Q: What does LAK on r²SCAN geometries give for AlSb (F-43m) with Ge on 1.56% of the Sb sites (2.7×10²⁰ cm⁻³) (periodic array of neutral dopants, at the undoped r2SCAN+rVV10 lattice, no spin-orbit coupling) (remark: the same calculation in HSE06 missed its lab check)?
A: The calculated change in the band gap on doping (between the host-like band edges) is -0.023 eV.

Task: estimate the HSE06 ΔSCF on r²SCAN geometries result for an O atom (of a hydroxyl; neighbours Ga at 1.88 Å (which has 4 O), Zn at 1.99 Å (4 O); H at 0.985 Å; 0.99 Å from the defect) at interstitial H (charge -1; as a hydroxyl; nearest metals Zn at 2.4 Å, Ga at 2.5 Å, Ga at 2.6 Å, Zn at 2.6 Å and Ga at 2.9 Å) in amorphous Ga-Zn oxide (Ga:Zn = 1:1) (remark: a learned potential made the glass; metals trap two of the electrons; without the cell's charged background, about 0.2 eV higher per unit of positive charge).
Answer: core-level O 1s binding-energy shift (relative to its element's mean in the defect-free film) 1.01 eV

Q: What does HSE06 on r²SCAN geometries give for an O atom (bonded to 1 In, 1 Ga and 1 Zn at 1.79 to 2.14 Å) in amorphous oxide with a metal composition of In:Ga:Zn = 1:2:1 (quenched sample no. 6, free of defects) (remark: such values missed their lab check; a learned potential made the glass)?
A: The quadrupole coupling C_Q of ¹⁷O is 6.02 MHz.

Q: What does DD-PBE0 on HSE06 geometries give for a complex of F on the O site and an O monovacancy in HfSiO4 in No. 141 (charge -2, spin 1/2, about Cs symmetry, nucleus: Si with 4 O at 1.64 to 1.70 Å, 2.74 Å from the atom with the most spin)?
A: The net spin on the atom (in its Voronoi cell) is -0.010 electrons.

Q: What does r²SCAN give for O vacancy with added N near the amorphous ZrO2/amorphous Al2O3 interface (d_int = 0.1 Å (in a-Al2O3, from interface #1)) (remark: one site in one model; includes a wider rearrangement of the stack; not checked against measurements)?
A: The binding energy (positive if bound) relative to a free N atom (charge -1 before and after) is 8.90 eV.

Q: What does r²SCAN give for a Zn atom (bonded to 4 O; 3.52 Å from the defect) at an O vacancy holding one H (charge -1; as H on metal; the missing O was bonded to 2 In and 2 Zn; nearest metals In at 2.0 Å, Zn at 2.0 Å, In at 2.1 Å, Zn at 2.3 Å and Ga at 3.4 Å) in amorphous oxide with a metal composition of In:Ga:Zn = 2:1:2 (remark: not checked against measurements; a learned potential made the glass; it may ionize in a larger cell; metals trap two of the electrons, and in HSE06 such forms are almost never as stable as charge +1; without the cell's charged background, about 0.2 eV higher per unit of positive charge; with the core hole its sign may differ)?
A: The initial-state Zn 1s binding-energy shift (relative to its element's mean in the defect-free film) is 0.04 eV and the initial-state Zn 1s binding-energy shift (relative to the same atom without the defect) is -0.30 eV.

Task: estimate the GGA-PBEsol result for Ge diffusion along the Σ7 (21-30)[0001] symmetric tilt grain boundary in hcp Ru (remark: the same calculation in r2SCAN missed its lab check).
Answer: energy of the substitutional Ge above the most stable state of Ge there 0.00 eV, energy of the pair of substitutional Ge and a vacancy on Ru sites above the most stable state of Ge there 0.93 eV and energy of the Ge interstitial or interstitialcy above the most stable state of Ge there 1.40 eV

Q: What does ωB97M-V//ωB97X-D3(BJ) give for the gas-phase ion-pair formation e⁻ + IrCp(vtms)(CO) → IrCp(CO)⁻ + SiMe3(vinyl)⁺ + e⁻ (vtms: vinyltrimethylsilane) (remark: not checked against measurements)?
A: The thermochemical threshold energy at 0 K is 10.26 eV.

Task: estimate the PBEsol (partly with r²SCAN force constants) + T-matrix result for Er on C's site in C in Fd-3m (charge -1) (remark: not checked against measurements; from a small supercell, whose images affect the defect strongly).
Answer: lowest resonant phonon-scattering frequency (sharp or broad, from the scattering phase shifts) 2.7 THz

Task: estimate the ωB97X-D3(BJ) result for the gas-phase silylation TS for ReCl5 + SiH4 → Re(SiH3)Cl4 + HCl (triplet channel).
Answer: Re-Cl distance (breaking bond) 2.49 Å, Re-Cl Mayer bond order (breaking bond) 0.63, H-Si distance (breaking bond) 1.86 Å, H-Si Mayer bond order (breaking bond) 0.23, Re-Si distance (forming bond) 2.66 Å and Re-Si Mayer bond order (forming bond) 0.66

Task: estimate the r²SCAN on r²SCAN+rVV10 geometries result for a surface W atom (bonded to 10 W, and to Cl of the adsorbate; level with the adsorbate-free surface's top heavy atom; one of 7 alike) beside reacted NbCl5 (split into Cl2Nb (on W) and 3 × Cl (on W)) on clean W(110) (0.88 nm⁻² coverage) (remark: other products may be lower).
Answer: Bader charge of W (ground state) 0.14 e, Bader charge of W (with the core hole, counting its charge) -0.43 e and range of the initial-state W 4f7/2 shifts over the like atoms (highest less lowest) 0.15 eV

Q: What does DD-PBE0 on r²SCAN geometries give for an isolated Co atom dissolved in a-SiOₓ of composition x = 1.5 (q = +1 e, averaged over the simulation cells) (remark: not checked against measurements; the glass is a bond-switching model; an electronic state is unsure)?
A: The barrier to migrate 10 Å from its lowest site is 1.37 eV.

Task: estimate the r²SCAN on HSE06 geometries result for Ca on Ga's site next to Cl on O's site in β-Ga2O3 in C2/m (charge +1, spin 1/2, on the O site with 3 Ga at a mean 1.91 Å and the Ga site with 6 O at a mean 2.00 Å, about C1 symmetry, nucleus: O with 2 Ga at 1.91 to 2.07 Å and 1 Ca at 2.36 Å, with the most spin).
Answer: quadrupole coupling eQVzz/h of ¹⁷O -11.5 MHz and net spin on the atom (in its Voronoi cell) 0.738 electrons

Task: estimate the transition-state theory with Eckart tunneling on r²SCAN-D4//ωB97X-D3(BJ) result for the gas-phase abstraction Cu(P(CH3)3)(acac) + Cl → Cu(CH3C(O)CHC(CH2)O)(P(CH3)3) + HCl (acac: acetylacetonate) (remark: not checked against measurements; overstated, as the saddle lies below the reactants; the pair may be trapped as a complex).
Answer: log10 of the rate constant in cm³ molecule⁻¹ s⁻¹ (100 °C, high-pressure limit) -9.4, log10 of the rate constant in cm³ molecule⁻¹ s⁻¹ (200 °C, high-pressure limit) -9.3, log10 of the rate constant in cm³ molecule⁻¹ s⁻¹ (300 °C, high-pressure limit) -9.3 and log10 of the rate constant in cm³ molecule⁻¹ s⁻¹ (400 °C, high-pressure limit) -9.3

Q: What does optB88-vdW on rev-vdW-DF2 geometries give for an ordered monolayer of the sulfonic acid C4H10O3S (R-SO3H → RSO3* + H*, R = butyl, H* on a surface anion) on bare tetragonal SrTiO3(001), TiO2-ended (surface density 4.95 molecules per nm², 3 in each cell) (remark: this kind of calculation missed its lab check; such changes were mostly too negative)?
A: The change in work function on coating (the step in the vacuum level, with no band bending) is -0.18 eV.

Task: estimate the r²SCAN on r²SCAN+rVV10 geometries result for the adsorbed product of the step O-H* + SiH3(NiPr2) → O-SiH3* + HNiPr2 on (10-10)-oriented AlN whose outermost Al atoms each carry one OH and whose outermost N atoms each carry one H (1.08 nm⁻² coverage) (remark: the surface is metastable, as it has a lower form; the product may have lower forms).
Answer: shift of the vacuum level by the adsorbate (relative to the adsorbate-free surface) 0.16 eV

Task: estimate the optB88-vdW//rev-vdW-DF2 result for SiBr3_ads → SiBr2_ads + Br_ads on silicon-terminated Mo5Si3(110) (remark: the same calculation in rev-vdW-DF2 missed its lab check; further bonds break past the saddle).
Answer: activation barrier from the adsorbed reactant 0.16 eV

Task: estimate the r²SCAN molecular dynamics result for one impact of a neutral 50 eV Ar atom on clean Si(100)-p(2×2) asymmetric-dimer surface after addition of 13.5 F/nm² (normal incidence (θ = 0°), target point 0.1 Å from the highest Si atom, passing 1.30 Å from F 0.8 Å above the top and 1.50 Å from F 0.6 Å above the top, slab held at 0 K, depth below the uppermost host atom (negative values above it)) (remark: one trajectory, not a mean).
Answer: gain in potential energy (at 44.6 fs) 14.29 eV, gain in potential energy (at 66.6 fs) 28.37 eV, gain in potential energy (at 87.7 fs) 25.45 eV, gain in potential energy (at 108.7 fs) 25.03 eV, gain in potential energy (at 151 fs) 21.34 eV and gain in potential energy (at 401.1 fs) 15.85 eV

Q: What does harmonic transition-state theory on RPBE//rev-vdW-DF2 give for Hf(NH3)Br(ads) → HfBr(ads) + NH3(ads) on mixed-terminated (Hf/N) HfN(100)?
A: The log10 of the forward rate constant in s⁻¹ (200 °C) is 2.6, the log10 of the forward rate constant in s⁻¹ (300 °C) is 4.3, the log10 of the forward rate constant in s⁻¹ (400 °C) is 5.5 and the log10 of the backward rate constant in s⁻¹ (300 °C, per site at unit coverages) is 7.0.

Task: estimate the rev-vdW-DF2 result for the reaction HfF* → Hf* + F* on Si-terminated HfSi(210) (axes b < c < a) (remark: this method missed its lab check).
Answer: activation barrier from the adsorbed reactant 1.52 eV

Task: estimate the r²SCAN-D4/SMD//B3LYP-D4 result for Si-Si bond oxidation by H2O2 in water (silicon cluster model SiH(SiH3)2-SiH3) (extra explicit H2O: 6, etchant: 1 M, path: alternative to the lowest found, mechanism: one-step oxidation) (remark: this method missed its lab check).
Answer: Gibbs energy barrier at 25 °C (largest rise from the reactants or any minimum reached first) 75.7 kJ/mol

Task: estimate the r²SCAN result for a Ga atom (bonded to 5 O at 1.86 to 1.98 Å) (the lower in coupling of 2 such) in amorphous indium-gallium oxide (1:5 In:Ga) (quenched sample no. 7, free of defects) (remark: such values missed their lab check; a learned potential made the glass).
Answer: quadrupole coupling C_Q of ⁷¹Ga -16.2 MHz and field-gradient asymmetry η 0.54

Task: estimate the RPBE+D4 result for diffusion of the interstitial O along the coincidence interface of tetragonal MoSi2(110) with two sheets of graphene (cell matching 4:13, misorientation 13.9°, strain on graphene 2.1%/1.8%) (remark: the same calculation in r2SCAN missed its lab check; an idealized interface).
Answer: segregation energy from the same defect in bulk MoSi2 (negative if bound) -4.35 eV

Q: What does DD-PBE0 on HSE06 geometries give for a complex of F on the C site and Ga on the Si site in 4H-SiC (4H polytype, charge +1, spin 1/2, on the hexagonal site of Si and the quasi-cubic site of C, about C1 symmetry, nucleus: Si with 4 C at 1.84 to 1.90 Å, 3.14 Å from the atom with the most spin) (remark: this charge is never the stable one; the isotropic part lacks core polarization)?
A: The isotropic ²⁹Si hyperfine coupling a is -81.4 MHz and the axial ²⁹Si hyperfine coupling b (A∥ = a + 2b) is -1.21 MHz.

Task: estimate the HISS result for an Al vacancy near the interface of pseudomorphic Al0.25Ga0.75N on GaN(0001) (d = 1.6 Å from interface 1 into Al0.25Ga0.75N, the Ga face (0001) of GaN against Al0.25Ga0.75N, 4-fold N coordination) (remark: one site in one model; a metastable level in HSE06; the defect moves or rebonds away from this site; a broken-symmetry spin state; the same calculation in HSE06 missed its lab check).
Answer: transition level above valence band of GaN (+2/+1) 0.36 eV

Task: estimate the LDA result for the perovskite phase of BaTiO3 ((111) film clamped to the lattice of SrRuO3, space group R3m, pseudocubic axes a ≤ b ≤ c) (remark: the same calculation in r2SCAN+rVV10 missed its lab check; the cell is polar, so this may be a frozen ferroelectric's response; r2SCAN+rVV10 missed a lab check of how strain shifts anatase's soft mode).
Answer: soft-mode share of the ionic permittivity along a 0.69, soft-mode share of the ionic permittivity along b 0.69 and soft-mode share of the ionic permittivity along c 0.69

Task: estimate the HSE result for Nb on Zr's site next to a vacancy of O in monoclinic ZrO2 in P21/c (in its lowest form at each charge) (remark: the supercell may bias an open shell's anisotropy; its two charges lie on unlike sites or axes; not checked against measurements).
Answer: transition level above the valence band top at a hydrostatic volume change of -1.5% (+1/0) 3.973 eV, transition level above the valence band top at a hydrostatic volume change of +1.5% (+1/0) 3.895 eV, transition level above the valence band top at -2% biaxial strain in the (001) plane (+1/0) 4.085 eV, transition level above the valence band top at +2% biaxial strain in the (001) plane (+1/0) 3.810 eV, transition level above the valence band top at -1% strain under uniaxial stress along [100] (+1/0) 3.974 eV and transition level above the valence band top at +1% strain under uniaxial stress along [100] (+1/0) 3.885 eV

Q: What does rev-vdW-DF2 on r²SCAN+rVV10 geometries give for one NO molecule in porous OSG low-k dielectric (SiCOH) with Si:CH3 = 3:2 (represented by Si27C18O45H54) (at the minimum-energy site of one simulation cell, centre 2.9 Å from the closest atom of the guest-free glass, closest contact O···H = 2.90 Å) (remark: not checked against measurements; the glass is a bond-switching model; the search can miss sites where the gas takes an electron or reacts)?
A: The solution energy (from the free gas, negative if bound) is -0.23 eV.

Task: estimate the r²SCAN+rVV10//rev-vdW-DF2 result for the reaction CH3OH* → CH3* + OH* on Ir(111) precovered with 1.9 acac per nm² (1.61 nm² cell, acac: acetylacetonate) (remark: the same calculation in rev-vdW-DF2 missed its lab check on clean surfaces' barriers; the barrier may be too high, as the path starts above the reactants' lowest state; only an estimate, as no saddle converged; the clean surface's cell may differ in width).
Answer: energy of the transition state less that on the clean surface, both relative to the gas -0.22 eV

Q: What does binary-encounter-Bethe (BEB) theory on G0W0 levels//ωB97X-D3(BJ) give for gaseous W(C6H6)2 (name: bis(benzene)tungsten) (remark: not checked against measurements)?
A: The total electron-impact ionization cross section at 8 eV is 3.22 Å², the total electron-impact ionization cross section at 10 eV is 5.59 Å², the total electron-impact ionization cross section at 12 eV is 8.44 Å², the total electron-impact ionization cross section at 15 eV is 13.3 Å², the total electron-impact ionization cross section at 20 eV is 21.4 Å² and the total electron-impact ionization cross section at 30 eV is 32.1 Å².

Q: What does HSE06 (partly with r²SCAN force constants) + T-matrix and Boltzmann transport give for interstitial Pt in beta-Si3N4 in P63/m (neutral, 1e20 defects/cm³, averaged over directions) (remark: the same calculation in r2SCAN missed its lab check; may not be converged in the phonon mesh; the change in the bonds probably reaches beyond the atoms calculated; this method makes the pure crystal's conductivity far too high)?
A: The lattice thermal conductivity at 200 K is 133 W/(m K), the lattice thermal conductivity at 400 K is 80.8 W/(m K) and the lattice thermal conductivity at 600 K is 56.2 W/(m K).

Task: estimate the rev-vdW-DF2 on r²SCAN+rVV10 geometries result for one triplet O2 molecule in amorphous Nb2O5 (at one cell's lowest site, centred 2.36 Å from the nearest atom of the undisturbed glass, closest contact O to O 2.69 Å) (remark: not checked against measurements; a learned potential made the glass; the search can miss sites where the gas takes an electron or reacts).
Answer: solution energy (from the free gas, negative if bound) -0.01 eV